First-principles data

When the gas-phase dissociation InMe3(CO) → InMe3 + CO is calculated with ωB97M-V//ωB97X-D3(BJ) (remark: not checked against measurements), the BDE at 0 K is 0.17 eV. When cleavage of the NbCl2–F bond in gas-phase NbFCl2 is calculated with CCSD(T)//ωB97X-D3(BJ) (remark: not checked against measurements), the BDE at 0 K is 5.81 eV. When the ZrCl4 + PH3 dissociation channel of the isolated ZrCl4(PH3) molecule is calculated with PBE0-D3(BJ)//ωB97X-D3(BJ) (remark: not checked against measurements), the BDE at 0 K is 0.45 eV. When the gas-phase dissociation RuCpMe → RuMe + Cp is calculated with r2SCAN-D4//ωB97X-D3(BJ) (remark: not checked against measurements), the BDE at 0 K is 3.79 eV. When cleavage of the Si(NH2)–H bond in gas-phase SiH(NH2) is calculated with PBE0-D3(BJ)//ωB97X-D3(BJ) (remark: not checked against measurements), the BDE at 0 K is 3.04 eV. We ran PBE0-D3(BJ)//ωB97X-D3(BJ) on the gas-phase dissociation GeCl4(py) → GeCl4 + pyridine (py: pyridine) (remark: not checked against measurements) and found that its BDE at 0 K is 0.17 eV. We ran PBE0-D3(BJ)//ωB97X-D3(BJ) on the gas-phase dissociation V(NMe2)4 → V(NMe2)3 + NMe2 (remark: not checked against measurements) and found that its BDE at 0 K is 2.89 eV. When the gas-phase dissociation YH(vinyl)2 → YH(vinyl) + C2H3 is calculated with r2SCAN-D4//ωB97X-D3(BJ) (remark: not checked against measurements), the BDE at 0 K is 3.31 eV. We ran r2SCAN-D4//ωB97X-D3(BJ) on the gas-phase dissociation Zr(CF3)Cl3 → ZrCl3 + CF3 (remark: not checked against measurements) and found that its BDE at 0 K is 2.66 eV. When cleavage of the BOCl–Cl bond in gas-phase BOCl2 is calculated with r2SCAN-D4//ωB97X-D3(BJ) (remark: not checked against measurements), the BDE at 0 K is 1.38 eV. When cleavage of the OsI3–I bond in gas-phase OsI4 is calculated with ωB97M-V//ωB97X-D3(BJ) (remark: not checked against measurements), the BDE at 0 K is 1.90 eV. When cleavage of the SbHCl–H bond in gas-phase SbH2Cl is calculated with B2GP-PLYP-D3(BJ)//ωB97X-D3(BJ) (remark: not checked against measurements), the BDE at 0 K is 2.61 eV. When the gas-phase dissociation HfCl(OMe)3 → HfCl(OMe)2 + OCH3 is calculated with PBE0-D3(BJ)//ωB97X-D3(BJ) (remark: not checked against measurements), the BDE at 0 K is 4.96 eV. When the gas-phase dissociation SiMe3Cl → SiMe2Cl + CH3 is calculated with CCSD(T)//ωB97X-D3(BJ) (remark: not checked against measurements), the BDE at 0 K is 3.96 eV. When cleavage of the NClBr–Cl bond in gas-phase NCl2Br is calculated with CCSD(T)//ωB97X-D3(BJ) (remark: not checked against measurements), the BDE at 0 K is 1.52 eV. When cleavage of the Sn(NH2)3–H bond in gas-phase SnH(NH2)3 is calculated with CCSD(T)//ωB97X-D3(BJ) (remark: not checked against measurements), the BDE at 0 K is 3.03 eV. We ran r2SCAN-D4//ωB97X-D3(BJ) on vapor-phase Se(OH) splitting into one selenium atom and OH (remark: not checked against measurements) and found that its BDE at 0 K is 2.85 eV. When the CF3 + CH2I dissociation channel of the isolated CF3CH2I molecule (parent molecule: 1,1,1-trifluoro-2-iodoethane) is calculated with CCSD(T)//ωB97X-D3(BJ) (remark: not checked against measurements), the BDE at 0 K is 4.12 eV. When the gas-phase dissociation BCl2(SMe) → BCl(SMe) + Cl is calculated with CCSD(T)//ωB97X-D3(BJ) (remark: not checked against measurements), the BDE at 0 K is 5.02 eV. We ran ωB97M-V//ωB97X-D3(BJ) on the gas-phase dissociation SnMe3(NEt2) → SnMe2(NEt2) + CH3 (remark: not checked against measurements) and found that its BDE at 0 K is 2.87 eV. When cleavage of the CHI–Cl bond in gas-phase CHClI is calculated with ωB97M-V//ωB97X-D3(BJ) (remark: not checked against measurements; a ground state's spin is unsure), the BDE at 0 K is 3.73 eV. We ran CCSD(T)//ωB97X-D3(BJ) on cleavage of the SnH(CO)–H bond in gas-phase SnH2(CO) (remark: not checked against measurements) and found that its BDE at 0 K is 2.59 eV. When the gas-phase dissociation AlMe2(NiPr2) → AlMe(NiPr2) + CH3 is calculated with ωB97M-V//ωB97X-D3(BJ) (remark: not checked against measurements), the BDE at 0 K is 3.69 eV. When the MoCl5 + OH dissociation channel of the isolated MoCl5(OH) molecule is calculated with PBE0-D3(BJ)//ωB97X-D3(BJ) (remark: not checked against measurements), the BDE at 0 K is 1.86 eV.